Simulation summary

Crystal & Case & Method & Remark & Result \\
\hline
cleavage of cyclo[C(CH2CH3)(SiI)CHCHCHCH]* into (EtCp)* and SiI* on the Ru/Si-terminated (110) facet of RuSi (structure type CsCl) & - & harmonic transition-state theory on RPBE//rev-vdW-DF2 & - & 200 °C forward rate constant, log10(k/s⁻¹) 7.5; 300 °C forward rate constant, log10(k/s⁻¹) 8.6; 400 °C forward rate constant, log10(k/s⁻¹) 9.4; log₁₀(k_−1/s⁻¹), reverse step, per site with θ = 1 for each reacting adsorbate, T = 300 °C 8.4 \\
elementary step CH3CH(CH)NC(CH3)N* + * → CH3CH(C)NC(CH3)N* + H* on Co(0001) & - & harmonic transition-state theory on optB88-vdW//rev-vdW-DF2 & the same calculation in rev-vdW-DF2 missed its lab check on barriers & 200 °C forward rate constant, log10(k/s⁻¹) 8.3; 300 °C forward rate constant, log10(k/s⁻¹) 9.2; 400 °C forward rate constant, log10(k/s⁻¹) 9.8; log₁₀(k_−1/s⁻¹), reverse step, per site with θ = 1 for each reacting adsorbate, T = 300 °C 6.4 \\
the reaction Mo(HF)NF4* → MoNF4* + HF* on Mo/N-terminated β-Mo2N(001) & - & harmonic transition-state theory on r2SCAN+rVV10//rev-vdW-DF2 & the same calculation in rev-vdW-DF2 missed its lab check on barriers; may include the slab's own magnetism & 200 °C forward rate constant, log10(k/s⁻¹) 9.4; 300 °C forward rate constant, log10(k/s⁻¹) 10.1; 400 °C forward rate constant, log10(k/s⁻¹) 10.6; log₁₀(k_−1/s⁻¹), reverse step, per site with θ = 1 for each reacting adsorbate, T = 300 °C -0.4 \\
the reaction CH3C(N)(O)N* → CH3C(O)N* + N* on Cu(111) & - & harmonic transition-state theory on r2SCAN+rVV10//rev-vdW-DF2 & the same calculation in rev-vdW-DF2 missed its lab check on barriers & 200 °C forward rate constant, log10(k/s⁻¹) 10.5; 300 °C forward rate constant, log10(k/s⁻¹) 11.0; 400 °C forward rate constant, log10(k/s⁻¹) 11.3; log₁₀(k_−1/s⁻¹), reverse step, per site with θ = 1 for each reacting adsorbate, T = 300 °C -1.3 \\
reaction Al(acac)(CH3)* → Al(acac)* + CH3* on Al-terminated θ-CuAl2(001) precovered with 10.9 O per nm² & 1.46 nm² cell, acac: acetylacetonate & harmonic transition-state theory on rev-vdW-DF2 & this method missed its lab check on clean surfaces' barriers; the surface itself rearranges; the layer rearranges into a lower form than its reference; the layer has a lower arrangement that the search missed; the barrier may be too high, as the path starts above the reactants' lowest state; counts from the reactant's rearranged layer; the top may be too high, as its layer is in a higher form than the reactant's; may include a further rebuilding of the surface; the path may rise further; only an estimate, as no saddle converged & 200 °C forward rate constant, log10(k/s⁻¹) -9.6; 300 °C forward rate constant, log10(k/s⁻¹) -6.3; 400 °C forward rate constant, log10(k/s⁻¹) -3.9 \\
CH3NC(CH3)NCH + O → CH3NC(CH3)NC + OH reaction with all species adsorbed on Ru(0001) & - & harmonic transition-state theory on optB88-vdW//rev-vdW-DF2 & the same calculation in rev-vdW-DF2 missed its lab check on barriers & log10 k_fwd (s⁻¹ per site, unit coverages) at 200 °C -4.3; log10 k_fwd (s⁻¹ per site, unit coverages) at 300 °C -1.2; log10 k_fwd (s⁻¹ per site, unit coverages) at 400 °C 1.0; log₁₀(k_−1/s⁻¹), reverse step, per site with θ = 1 for each reacting adsorbate, T = 300 °C 4.0 \\
the reaction CCCH2CH(O)CC* → CCCH2CHO* + C2* on W(110) & - & harmonic transition-state theory on r2SCAN+rVV10//rev-vdW-DF2 & the same calculation in rev-vdW-DF2 missed its lab check on barriers; the barrier may be too low, as DFT didn't follow the whole path & 200 °C forward rate constant, log10(k/s⁻¹) 6.4; 300 °C forward rate constant, log10(k/s⁻¹) 7.7; 400 °C forward rate constant, log10(k/s⁻¹) 8.6; log₁₀(k_−1/s⁻¹), reverse step, per site with θ = 1 for each reacting adsorbate, T = 300 °C 3.0 \\
CCHCCHO(ads) → CCHO(ads) + CHC(ads) on Mo(321) & - & harmonic transition-state theory on r2SCAN+rVV10//rev-vdW-DF2 & the same calculation in rev-vdW-DF2 missed its lab check on barriers & 200 °C forward rate constant, log10(k/s⁻¹) 8.5; 300 °C forward rate constant, log10(k/s⁻¹) 9.3; 400 °C forward rate constant, log10(k/s⁻¹) 9.9; log₁₀(k_−1/s⁻¹), reverse step, per site with θ = 1 for each reacting adsorbate, T = 300 °C 1.1 \\
SiFI3* → SiI3* + F* on the Si-terminated TaSi2(10-12) surface & - & harmonic transition-state theory on rev-vdW-DF2 & this method missed its lab check on barriers; the path may rise further; only an estimate, as no saddle converged; further bonds break past the saddle & 200 °C forward rate constant, log10(k/s⁻¹) 8.2; 300 °C forward rate constant, log10(k/s⁻¹) 8.9; 400 °C forward rate constant, log10(k/s⁻¹) 9.4; log₁₀(k_−1/s⁻¹), reverse step, per site with θ = 1 for each reacting adsorbate, T = 300 °C 0.3; common logarithm of the reaction probability per molecule striking the surface from the gas at 300 °C -3.1 \\
SiH2F2(a) → SiHF2(a) + H(a) step on the C49-TiSi2(021) slab terminated by Si (bulk cell with a < c < b) & - & harmonic transition-state theory on optB88-vdW//rev-vdW-DF2 & the same calculation in rev-vdW-DF2 missed its lab check on barriers & 200 °C forward rate constant, log10(k/s⁻¹) 11.7; 300 °C forward rate constant, log10(k/s⁻¹) 11.8; 400 °C forward rate constant, log10(k/s⁻¹) 11.9; log₁₀(k_−1/s⁻¹), reverse step, per site with θ = 1 for each reacting adsorbate, T = 300 °C 4.9; common logarithm of the reaction probability per molecule striking the surface from the gas at 300 °C -2.5 \\
the reaction cyclo[CCHCH2CH2CHCHCHCH]* → cyclo[CCHCH2CHCHCHCHCH]* + H* on Si-terminated IrSi(011) (axes b < a < c) & - & harmonic transition-state theory on RPBE//rev-vdW-DF2 & - & 200 °C forward rate constant, log10(k/s⁻¹) 3.9; 300 °C forward rate constant, log10(k/s⁻¹) 5.6; 400 °C forward rate constant, log10(k/s⁻¹) 6.9; log₁₀(k_−1/s⁻¹), reverse step, per site with θ = 1 for each reacting adsorbate, T = 300 °C 7.2 \\
OH* → H* + O* on Si-terminated tetragonal WSi2(112) & - & harmonic transition-state theory on RPBE//rev-vdW-DF2 & the surface itself rearranges & 200 °C forward rate constant, log10(k/s⁻¹) -3.7; 300 °C forward rate constant, log10(k/s⁻¹) -0.9; 400 °C forward rate constant, log10(k/s⁻¹) 1.1; log₁₀(k_−1/s⁻¹), reverse step, per site with θ = 1 for each reacting adsorbate, T = 300 °C -0.5 \\
CH3NH_ad → CH3N_ad + H_ad on RhSi(011) (MnP-type, Si-terminated, axes b < a < c) & - & harmonic transition-state theory on rev-vdW-DF2 & this method missed its lab check on barriers & 200 °C forward rate constant, log10(k/s⁻¹) -3.3; 300 °C forward rate constant, log10(k/s⁻¹) -0.6; 400 °C forward rate constant, log10(k/s⁻¹) 1.4; log₁₀(k_−1/s⁻¹), reverse step, per site with θ = 1 for each reacting adsorbate, T = 300 °C 9.0 \\
the reaction CHOH* → COH* + H* on Si-terminated NiSi2(111) & - & harmonic transition-state theory on optB88-vdW//rev-vdW-DF2 & the same calculation in rev-vdW-DF2 missed its lab check on barriers & 200 °C forward rate constant, log10(k/s⁻¹) -1.1; 300 °C forward rate constant, log10(k/s⁻¹) 1.4; 400 °C forward rate constant, log10(k/s⁻¹) 3.1; log₁₀(k_−1/s⁻¹), reverse step, per site with θ = 1 for each reacting adsorbate, T = 300 °C 5.8 \\
O*-assisted conversion of Ni(acac)2* to Ni(CH3C(O)CHC(CH2)O)(acac)* + OH* on Ni(111) & acac: acetylacetonate & harmonic transition-state theory on optB88-vdW//rev-vdW-DF2 & the same calculation in rev-vdW-DF2 missed its lab check on barriers; the barrier may be too low, as DFT didn't follow the whole path & log10 k_fwd (s⁻¹ per site, unit coverages) at 200 °C 6.2; log10 k_fwd (s⁻¹ per site, unit coverages) at 300 °C 7.5; log10 k_fwd (s⁻¹ per site, unit coverages) at 400 °C 8.4; log₁₀(k_−1/s⁻¹), reverse step, per site with θ = 1 for each reacting adsorbate, T = 300 °C 5.8 \\
the reaction Mo(CO)5* → Mo(CO)4* + CO* on Si-terminated hexagonal MoSi2(10-11) & - & harmonic transition-state theory on optB88-vdW//rev-vdW-DF2 & the same calculation in rev-vdW-DF2 missed its lab check on barriers; the surface itself rearranges & 200 °C forward rate constant, log10(k/s⁻¹) 9.8; 300 °C forward rate constant, log10(k/s⁻¹) 10.4; 400 °C forward rate constant, log10(k/s⁻¹) 10.9 \\
decomposition of adsorbed Al(Me-amd)(C2H5)2 to surface-bound Al(Me-amd)(C2H5) and C2H5 fragments over Al/Sc-terminated Al3Sc(111) & Me-amd: N,N'-dimethylacetamidinate & harmonic transition-state theory on r2SCAN+rVV10//rev-vdW-DF2 & the same calculation in rev-vdW-DF2 missed its lab check on barriers & 200 °C forward rate constant, log10(k/s⁻¹) 6.9; 300 °C forward rate constant, log10(k/s⁻¹) 7.9; 400 °C forward rate constant, log10(k/s⁻¹) 8.6; log₁₀(k_−1/s⁻¹), reverse step, per site with θ = 1 for each reacting adsorbate, T = 300 °C 3.5; common logarithm of the reaction probability per molecule striking the surface from the gas at 300 °C -0.7 \\
reaction CoCp(CO)* → Co(CO)* + (Cp)* on Co/Si-terminated CoSi(100) & - & harmonic transition-state theory on RPBE//rev-vdW-DF2 & - & 200 °C forward rate constant, log10(k/s⁻¹) -0.3; 300 °C forward rate constant, log10(k/s⁻¹) 2.2; 400 °C forward rate constant, log10(k/s⁻¹) 3.9; log₁₀(k_−1/s⁻¹), reverse step, per site with θ = 1 for each reacting adsorbate, T = 300 °C 8.8 \\
elementary step AlFI2* → AlFI* + I* at the Al/Ir-terminated (110) surface of IrAl & - & harmonic transition-state theory on RPBE//rev-vdW-DF2 & - & 200 °C forward rate constant, log10(k/s⁻¹) 11.7; 300 °C forward rate constant, log10(k/s⁻¹) 11.8; 400 °C forward rate constant, log10(k/s⁻¹) 11.9; log₁₀(k_−1/s⁻¹), reverse step, per site with θ = 1 for each reacting adsorbate, T = 300 °C 11.4; common logarithm of the reaction probability per molecule striking the surface from the gas at 300 °C 0.0 \\
the reaction NiCl* → Ni* + Cl* on Al/Ni-terminated NiAl(110) precovered with 7.5 Al(CH3) per nm² & 0.94 nm² cell & harmonic transition-state theory on optB88-vdW//rev-vdW-DF2 & the same calculation in rev-vdW-DF2 missed its lab check on clean surfaces' barriers; the layer rearranges into a higher form than its reference, and a lower one may exist; an adsorbed state may be short-lived; the barrier may be too high, as the path starts above the reactants' lowest state; may be too fast, as any rise to the separated fragments isn't counted; a reactant or product has no intact minimum & 200 °C forward rate constant, log10(k/s⁻¹) 5.2; 300 °C forward rate constant, log10(k/s⁻¹) 6.5; 400 °C forward rate constant, log10(k/s⁻¹) 7.4 \\
elementary step Al(C2H5)2F* → Al(C2H5)2* + F* at the Al/Co-terminated (110) surface of CoAl & - & harmonic transition-state theory on RPBE//rev-vdW-DF2 & further bonds break past the saddle & 200 °C forward rate constant, log10(k/s⁻¹) 6.7; 300 °C forward rate constant, log10(k/s⁻¹) 7.9; 400 °C forward rate constant, log10(k/s⁻¹) 8.7; log₁₀(k_−1/s⁻¹), reverse step, per site with θ = 1 for each reacting adsorbate, T = 300 °C 12.3; common logarithm of the reaction probability per molecule striking the surface from the gas at 300 °C -6.9 \\
the reaction Nb(N(CH3)2)2* → Nb(N(CH3)2)* + N(CH3)2* on Si-terminated NbSi2(10-12) & - & harmonic transition-state theory on optB88-vdW//rev-vdW-DF2 & the same calculation in rev-vdW-DF2 missed its lab check on barriers & 200 °C forward rate constant, log10(k/s⁻¹) 8.6; 300 °C forward rate constant, log10(k/s⁻¹) 9.6; 400 °C forward rate constant, log10(k/s⁻¹) 10.3; log₁₀(k_−1/s⁻¹), reverse step, per site with θ = 1 for each reacting adsorbate, T = 300 °C 7.1 \\
surface reaction BOC(CF3)(CHC(CF3)(O))(ads) → hfac(ads) + B(ads) on Rh(211) & hfac: hexafluoroacetylacetonate & harmonic transition-state theory on rev-vdW-DF2 & this method missed its lab check on barriers; the barrier may be too low, as DFT didn't follow the whole path & 200 °C forward rate constant, log10(k/s⁻¹) -1.8; 300 °C forward rate constant, log10(k/s⁻¹) 0.9; 400 °C forward rate constant, log10(k/s⁻¹) 2.8; log₁₀(k_−1/s⁻¹), reverse step, per site with θ = 1 for each reacting adsorbate, T = 300 °C 5.5 \\
elementary step CH3C* → CH2C* + H* at the N/Ti-terminated (100) surface of TiN & - & harmonic transition-state theory on rev-vdW-DF2 & this method missed its lab check on barriers; the saddle has no imaginary mode on a rigid slab & 200 °C forward rate constant, log10(k/s⁻¹) 3.0; 300 °C forward rate constant, log10(k/s⁻¹) 4.6; 400 °C forward rate constant, log10(k/s⁻¹) 5.7; log₁₀(k_−1/s⁻¹), reverse step, per site with θ = 1 for each reacting adsorbate, T = 300 °C 8.9 \\
reaction Ru(acac)* + H* → Ru* + Hacac* on Al-terminated RuAl(100) & Hacac: acetylacetone (enol), acac: acetylacetonate & harmonic transition-state theory on rev-vdW-DF2 & this method missed its lab check on barriers; the barrier may be far too high, as the path may not begin at the reactant's lowest pose; only an estimate, as no saddle converged & log10 k_fwd (s⁻¹ per site, unit coverages) at 200 °C -5.5; log10 k_fwd (s⁻¹ per site, unit coverages) at 300 °C -2.1; log10 k_fwd (s⁻¹ per site, unit coverages) at 400 °C 0.3; log₁₀(k_−1/s⁻¹), reverse step, per site with θ = 1 for each reacting adsorbate, T = 300 °C 3.7 \\
elementary step HCHO* + * → HCO* + H* on Ir(111) & - & harmonic transition-state theory on r2SCAN+rVV10//rev-vdW-DF2 & the same calculation in rev-vdW-DF2 missed its lab check on barriers; the saddle is mainly another motion than the bond's breaking & 200 °C forward rate constant, log10(k/s⁻¹) 11.3; 300 °C forward rate constant, log10(k/s⁻¹) 11.6; 400 °C forward rate constant, log10(k/s⁻¹) 11.8; log₁₀(k_−1/s⁻¹), reverse step, per site with θ = 1 for each reacting adsorbate, T = 300 °C 3.8; common logarithm of the reaction probability per molecule striking the surface from the gas at 300 °C 0.0 \\
reaction (Cp)* → CHCHCHCHCH* on Si-terminated CoSi2(111) & - & harmonic transition-state theory on RPBE//rev-vdW-DF2 & - & 200 °C forward rate constant, log10(k/s⁻¹) 2.7; 300 °C forward rate constant, log10(k/s⁻¹) 4.5; 400 °C forward rate constant, log10(k/s⁻¹) 5.7; common logarithm of the rate constant of the back reaction in s⁻¹ at 300 °C 4.9 \\
reaction (Cp)* → cyclo[CCHCHCHCH]* + H* on Ni/Si-terminated NiSi(111) precovered with 13.0 Si per nm² & 1.16 nm² cell & harmonic transition-state theory on r2SCAN+rVV10//rev-vdW-DF2 & the same calculation in rev-vdW-DF2 missed its lab check on clean surfaces' barriers & 200 °C forward rate constant, log10(k/s⁻¹) -0.4; 300 °C forward rate constant, log10(k/s⁻¹) 2.4; 400 °C forward rate constant, log10(k/s⁻¹) 4.3; log₁₀(k_−1/s⁻¹), reverse step, per site with θ = 1 for each reacting adsorbate, T = 300 °C 0.7 \\
surface step AlH3Br* + TiBr3* → TiHBr3* + AlH2Br* on the aluminum-terminated (110) face of Al3Ti & - & harmonic transition-state theory on RPBE//rev-vdW-DF2 & the program warned about an electronic state; no saddle was found on the path & log10 k_fwd (s⁻¹ per site, unit coverages) at 200 °C 10.0; log10 k_fwd (s⁻¹ per site, unit coverages) at 300 °C 10.6; log10 k_fwd (s⁻¹ per site, unit coverages) at 400 °C 11.0 \\
the reaction Ti(CH3)Cl3* + H* → TiCl3* + CH4* on Al-terminated γ-TiAl(110) & - & harmonic transition-state theory on RPBE//rev-vdW-DF2 & a much lower path may exist & log10 k_fwd (s⁻¹ per site, unit coverages) at 200 °C 0.0; log10 k_fwd (s⁻¹ per site, unit coverages) at 300 °C 2.4; log10 k_fwd (s⁻¹ per site, unit coverages) at 400 °C 4.0 \\